First-principles data

free-standing Hf<sub>0.5</sub>Zr<sub>0.5</sub>O<sub>2</sub> slab (parent phase: monoclinic P21/c, orientation: (-111), cation layers: 6), Hf and Zr in alternate planes, with 2 H2O taken up on each face, doped with 1 Sr for Hf and 1 O vacancy per 44 Å² cell, dopants in the second cation layer at the face with the higher vacuum level before doping
functional: LDA on r²SCAN+rVV10 geometries
remark: the same calculation in r2SCAN+rVV10 missed its lab check
dopant segregation energy referenced to the mid-film site, negative when segregation is favored: -0.303 eV per Sr